| Formula | Symmetry | Method | Remark | Result |
|---|---|---|---|---|
| In | Im-3m | SCAN | - | density of states within about 0.2 eV of the Fermi energy 0.443 states/eV per atom; average v<sub>F</sub> 15.68 10⁵ m/s |
| Ca2SiSe4 | P21/m | r2SCAN | - | formation energy per atom -1.5 eV/atom |
| Ba3Fe2PbO9 | P-3m1 | LDA | not the ground state | total magnetic moment per atom 0.5 μB per atom |
| Mo5Ag3 | C2/m | PBEsol | - | average volume per atom 16 Å³ per atom |